{"compound": "Cu2CdSiS3Te", "space_group": "Cm, no. 8", "system": "P_{S} (site 1 of 2), 1/12 substitution", "method": "PBEsol", "substitutional energy [eV]": 1.18}
{"compound": "GaAl7N7As", "space_group": "Pm, no. 6", "system": "Sc_{Al} (site 1 of 7), 1/14 substitution", "method": "r2SCAN", "substitutional energy [eV]": -0.60}
{"compound": "LaRh6Ge3As", "space_group": "P-6m2, no. 187", "system": "Zn_{Ge}, 1/9 substitution", "method": "r2SCAN", "remark": "doubtful", "substitutional energy [eV]": 0.92}
{"compound": "intermetallic Pt3NiAl5", "space_group": "P3m1, no. 156", "system": "Fe_{Al} (site 4 of 5), 1/20 substitution", "method": "PET-OMat-S (machine-learned potential)", "substitutional energy [eV]": 2.06}
{"compound": "RuCuO4 (ruthenium copper oxide)", "space_group": "Pnc2, no. 30", "system": "Fe_{Ru}, 1/4 substitution", "method": "r2SCAN+rVV10", "remark": "doubtful: it includes the strain energy of another functional's geometry", "substitutional energy [eV]": -0.50}
{"compound": "half-Heusler TiPtGe", "system": "Au_{Ti}, 1/8 substitution", "method": "LDA", "remark": "doubtful: it includes the strain energy of another functional's geometry", "substitutional energy [eV]": 4.15}
{"compound": "GaAl3N3P", "space_group": "Cm", "system": "Si substituting for Ga, 1 in 4", "method": "PBEsol", "substitutional energy [eV]": 0.81}
{"compound": "Nb2AsP", "space_group": "C2, no. 5", "system": "Ta_{Nb} (site 5 of 5), 1/16 substitution", "method": "SCAN+rVV10", "remark": "doubtful: it includes the strain energy of another functional's geometry", "substitutional energy [eV]": 0.33}
{"compound": "Nb", "space_group": "Im-3m", "system": "Pt substituting for Nb, 1 in 32", "method": "HSE06", "substitutional energy [eV]": -2.04}
{"compound": "B3P2As", "space_group": "Pmm2, no. 25", "system": "Be_{B} (site 2 of 4), 1/12 substitution", "method": "rSCAN", "remark": "doubtful: it includes the strain energy of another functional's geometry", "substitutional energy [eV]": 1.04}
{"compound": "intermetallic Sc4Ni2ZnGa", "space_group": "R-3m, no. 166", "system": "Li_{Ni}, 1/8 substitution", "method": "PET-OMat-S (machine-learned potential)", "substitutional energy [eV]": 0.84}
{"compound": "intermetallic Cr4Al3", "space_group": "I4/mmm, no. 139", "system": "Ga_{Al} (next to 8 Al and 6 Cr), 1/15 substitution", "method": "PBEsol", "substitutional energy [eV]": 0.21}
{"compound": "Mn2FeTaO6 (manganese iron tantalum oxide)", "space_group": "R3, no. 146", "system": "Cr_{Mn} (site 1 of 2), 1/8 substitution", "method": "PBEsol", "substitutional energy [eV]": -0.48}
{"compound": "LN-type zinc metastannate", "system": "Pd_{Zn}, 1/8 substitution", "method": "HSE06", "remark": "doubtful: it includes the strain energy of another functional's geometry", "substitutional energy [eV]": 3.20}
{"compound": "K2SrZn2S4 (potassium strontium zinc sulfide)", "space_group": "C2/m, no. 12", "system": "Sb_{S} (3-fold site), 1/24 substitution", "method": "HSE06", "substitutional energy [eV]": 2.92}
{"compound": "InAl2N2P", "space_group": "Cm, no. 8", "system": "O_{N} (site 3 of 4), 1/12 substitution", "method": "HSE06", "remark": "doubtful: it includes the strain energy of another functional's geometry", "substitutional energy [eV]": -1.14}
{"compound": "Mg3Si2", "space_group": "P4/mbm", "system": "Al substituting for Si, 1 in 16", "method": "r2SCAN+SOC", "remark": "doubtful: it includes the strain energy of another functional's geometry", "substitutional energy [eV]": 0.42}
{"compound": "monoclinic zinc diphosphide", "system": "Br_{Zn} (site 1 of 2), 1/16 substitution", "method": "PBEsol", "substitutional energy [eV]": 2.75}
{"compound": "uranium oxysulfide", "space_group": "P4/nmm, no. 129", "system": "Br_{S}, 1/8 substitution", "method": "r2SCAN", "substitutional energy [eV]": 0.43}
{"compound": "GeSi3", "space_group": "P3m1, no. 156", "system": "Al_{Si} (site 3 of 6), 1/24 substitution", "method": "r2SCAN", "substitutional energy [eV]": 0.78}
{"compound": "intermetallic FeCo2Ga", "space_group": "Fm-3m, no. 225", "system": "Mo_{Fe}, 1/8 substitution", "method": "PET-OMat-S (machine-learned potential)", "substitutional energy [eV]": 0.83}
{"compound": "intermetallic VIrAl2", "space_group": "Fm-3m, no. 225", "system": "Pt_{Ir}, 1/8 substitution", "method": "PET-OMat-S (machine-learned potential)", "substitutional energy [eV]": -0.23}
{"compound": "Ti8O15 (titanium oxide)", "space_group": "P-1, no. 2", "system": "F_{O} (site 14 of 15), 1/30 substitution", "method": "MS0", "remark": "doubtful: it includes the strain energy of another functional's geometry", "substitutional energy [eV]": 0.30}
{"compound": "SnAl4O7", "space_group": "Pmn21", "system": "P substituting for O (site 4 of 4), 1 in 28", "method": "HSE06", "substitutional energy [eV]": 7.17}
{"compound": "Cr3Si-type V3As", "system": "W_{V}, 1/24 substitution", "method": "vdW-DF3-opt1", "remark": "doubtful", "substitutional energy [eV]": 0.77}
{"compound": "Y2FePt3Si4", "space_group": "C222", "system": "La substituting for Y, 1 in 6", "method": "MACE-MPA-0 (machine-learned potential)", "substitutional energy [eV]": 0.09}
{"compound": "Sb2AsS2", "space_group": "C2/m, no. 12", "system": "Cr_{Sb} (3-fold site), 1/12 substitution", "method": "r2SCAN+D3(BJ)", "substitutional energy [eV]": 0.23}
{"compound": "In7AlAs5Sb3", "space_group": "Pm, no. 6", "system": "Sn_{As} (site 1 of 5), 1/10 substitution", "method": "PBEsol", "remark": "doubtful: it includes the strain energy of another functional's geometry", "substitutional energy [eV]": 1.08}
{"compound": "MgCd2Hg2Te5 (magnesium cadmium mercury telluride)", "space_group": "F222, no. 22", "system": "Bi_{Te} (next to 4 Hg), 1/15 substitution", "method": "r2SCAN-L", "remark": "doubtful: it includes the strain energy of another functional's geometry", "substitutional energy [eV]": 1.35}
{"compound": "Mg5ZnO6 (magnesium zinc oxide)", "space_group": "P-3m1, no. 164", "system": "Hg_{Zn}, 1/4 substitution", "method": "vdW-DF3-opt2", "remark": "doubtful: it includes the strain energy of another functional's geometry", "substitutional energy [eV]": 3.66}
{"compound": "intermetallic TaIrNiZn", "space_group": "I-4m2, no. 119", "system": "Pt_{Ir}, 1/8 substitution", "method": "MS-PBEl", "remark": "doubtful: it includes the strain energy of another functional's geometry", "substitutional energy [eV]": 0.07}
{"compound": "Sr2RuAlO6 (strontium ruthenium aluminum oxide)", "space_group": "Fm-3m, no. 225", "system": "Ba_{Sr}, 1/8 substitution", "method": "r2SCAN", "remark": "not the ground state", "substitutional energy [eV]": 0.44}